Computed values

Compound & Space group & System & Theory & Remark & Result \\
\hline
molybdenum (Mo) & Im3̄m & interstitial O paired with W substituting for Mo, 108-site cell, d_pair = 4.85 Å, 1 host neighbor in common, CN(O–Mo) = 6 & DFT-r2SCAN & - & excess relaxation volume of the pair over the two separated defects combined 0.0 Å^3; maximum host-atom displacement 0.37 Å; W Bader charge -0.12 e; minimum W-Mo distance 2.69 Å; W off-site displacement 0.12 Å; O Bader charge -1.28 e \\
CH₃OH* dissociation to CH₂OH* and H* on Ir(211) with 1.6 preadsorbed methylcyclopentadienyl groups per nm² & - & in-plane cell area 1.82 nm² & r2SCAN+rVV10//rev-vdW-DF2 & the same calculation in rev-vdW-DF2 missed its lab check on clean surfaces' barriers; the clean surface's cell may differ in width & coverage-induced shift of the transition-state energy from its clean-surface value, both relative to the gas phase 0.26 eV \\